DFT results

r2SCAN run on iron phosphate (C2221), Mn-on-Fe substitution (Mn_Fe), 1/4 substitution (remark: not the ground state) finished: total magnetic moment per cell = 19 μ_B, highest spin moment of any atom = 3.932 μ_B
r2SCAN run on Cu2Sc3CsTe6 (C2/m), neutral vacancy on the Te sublattice (V_Te) (next to 4 Sc), cell size N_atoms = 36 (remark: doubtful: the moment doesn't fit the electron count, so bands are partly filled on this k-mesh) finished: total magnetic moment per cell = 1.241 μ_B, highest spin moment of any atom = 0.142 μ_B
r2SCAN run on zincblende aluminum nitride, Te-on-Al substitution (Te_Al), 1/27 substitution (remark: doubtful: the moment doesn't fit the electron count, so bands are partly filled on this k-mesh) finished: total magnetic moment per cell = 0.556 μ_B, highest spin moment of any atom = 0.063 μ_B
r2SCAN+rVV10 run on layered lithium niobite, Co-on-Nb substitution (Co_Nb), 25% Co substitution (remark: doubtful: the moment doesn't fit the electron count, so bands are partly filled on this k-mesh) finished: total magnetic moment per cell = 3.722 μ_B, highest spin moment of any atom = 2.886 μ_B
r2SCAN+rVV10 run on FeRb2I4 (P21), Cl-on-I substitution (Cl_I) (site 1 of 4), 1/16 substitution finished: total magnetic moment per cell = 16 μ_B, highest spin moment of any atom = 3.512 μ_B
AM05 run on HgGaAlTe4 (I-4), Ge substituting for Al, 1 in 5 (remark: doubtful: the moment doesn't fit the electron count, so bands are partly filled on this k-mesh) finished: total magnetic moment per cell = 0.631 μ_B, highest spin moment of any atom = 0.074 μ_B
BEEF-vdW run on Fr3OI (P63/mmc), N-on-O substitution (N_O), 1/6 substitution finished: total magnetic moment per cell = 0.996 μ_B, highest spin moment of any atom = 0.602 μ_B
optB86b-vdW run on 24R-silicon carbide (R3m), W-on-Si substitution (W_Si) (site 4 of 8), 12.5% W substitution (remark: doubtful) finished: total magnetic moment per cell = 0.123 μ_B, highest spin moment of any atom = 0.058 μ_B
r2SCAN+D4 run on Zn4CdTe5 (Cm), neutral vacancy on the Zn sublattice (V_Zn) (site 4 of 4), cell size N_atoms = 30 (remark: doubtful) finished: total magnetic moment per cell = 0.419 μ_B, highest spin moment of any atom = 0.043 μ_B
r2SCAN+rVV10 run on FeLa2LiO6 (R-3), Te-on-Fe substitution (Te_Fe), 1/4 substitution (remark: not the ground state) finished: total magnetic moment per cell = 8 μ_B, highest spin moment of any atom = 2.215 μ_B
MS-B86bl run on GaAl3As2Sb2 (P-4m2), neutral Sb vacancy, 32-atom cell (remark: doubtful) finished: total magnetic moment per cell = 0.480 μ_B, highest spin moment of any atom = 0.053 μ_B
PBEsol run on Al4CuNi2Co (P4mm), neutral antisite Ni on the Al sublattice (Ni_Al) (next to 6 Al, 4 Cu and 4 Ni), cell size N_atoms = 32 (remark: doubtful) finished: total magnetic moment per cell = 1.544 μ_B